zinc tin diphosphide (ZnSnP2) in P-4m2 | PBE | unit cell dimension a 4.042 Å | length of lattice vector c 5.683 Å
Zr2TaNbN4 in Pmm2, Sc substituting for Zr (site 1 of 2), 25% Sc | LAK | electronic DOS in a window of about ±0.4 eV centered on the Fermi energy 0.321 states/eV per atom
scheelite-type bismuth orthoarsenate (001), film 5.8 angstroms in thickness | BLYP | E_vac − E_CBM 4.36 eV
NbSi6C7 in R3m, P_Si (site 5 of 6), x_P = 4.17% | GFN1-xTB (tight binding) | electronic DOS in a window of about ±0.4 eV centered on the Fermi energy 0.245 states/eV per atom
AlZr (11-20) in P-6m2, film 10.8 angstroms in thickness | PBE | work function 3.17 eV
RbYCdAs2 in Cmc21 | HSE06@PBE | calculated electronic band gap 1.42 eV
Ta2VC3 (001) in Immm, film 4.6 angstroms in thickness | PBE (remark: doubtful: it includes the strain energy of another functional's geometry) | surface energy 3.65 J m-2
Ge2Si7C in Cm | GFN1-xTB (tight binding) | electronic DOS in a window of about ±0.4 eV centered on the Fermi energy 0.065 states/eV per atom
Sc2AlN3 in P-3m1 | GLLB-SC | calculated min. direct gap 3.149 eV
Ba3Ac in P63/mmc, Y_Ba, 1 of 18 replaced | PET-OMat-S (machine-learned potential) | substitutional energy 0.48 eV
CrZn3As2Cl2 in Cmm2, neutral As-on-Zn antisite (site 1 of 2), 32-atom cell, from the pure elements | SevenNet-l3i5 (machine-learned potential) (remark: doubtful: it relaxed to a cell whose proportions differ from the given one's by over 8%) | E_f 0.64 eV
In3GaAs4 in P1, As_In^{×} (site 3 of 3), 32-atom supercell, referenced to the pure elements | SevenNet-0 (machine-learned potential) | E_f 1.02 eV